Computed values

## Pb3SeTe2 in Immm, #71
LDA results
calculated band gap: 0.42 eV

## potassium calcium bismuth iodide (KCaBiI6) in P312, #149, biaxially strained by +0.8% in the (0001) plane
PBEsol+D3 results
calculated band gap: 2.80 eV